Simulation summary

Formula & System & Method & Remark & Work function [eV] \\
\hline
WTaSe$_{2}$Te$_{2}$ & two-dimensional (2D) nanosheet & PBE & doubtful & 4.64 \\
PtSe & two-dimensional (2D) nanosheet, on the lattice of PtTe & r²SCAN+rVV10 & - & 5.40 \\
ReWSe$_{4}$ & two-dimensional (2D) nanosheet & LDA & - & 4.93 \\
PdNb2S6 & sheet, +2.4% biaxial strain in its plane & PBE & - & 5.65 \\
C & two-dimensional (2D) nanosheet, +4.8% biaxial strain in its plane & PBEsol & - & 4.69 \\
ZrSnSe$_{4}$ & two-dimensional (2D) nanosheet, -1.5% biaxial strain in its plane & revPBE & - & 5.72 \\
ReSeTe & sheet, on the lattice of WSeTe & PBE & doubtful & 3.74 \\
MoVS$_{4}$ & two-dimensional (2D) nanosheet & LDA & - & 6.22 \\
ordered VS$_{0.5}$Se$_{1.5}$ & two-dimensional (2D) nanosheet, on the lattice of W2SSe3 & PBE & doubtful & 5.37 \\
ZrS$_{2}$ & two-dimensional (2D) nanosheet, on the lattice of TiS2 & LDA & - & 5.98 \\
NiClI & two-dimensional (2D) nanosheet & PBEsol & doubtful & 4.77 \\
CrNbS$_{4}$ & two-dimensional (2D) nanosheet & PBE & not the ground state & 5.74 \\
NbMoTe$_{4}$ & two-dimensional (2D) nanosheet & PBEsol & - & 5.03 \\
WHfS3Se & sheet, on the lattice of WMoS3Se & PBEsol & doubtful & 5.89 \\
MoZrS$_{4}$ & two-dimensional (2D) nanosheet & PBEsol & - & 6.15 \\
TaWTe$_{4}$ & two-dimensional (2D) nanosheet & LDA & - & 5.13 \\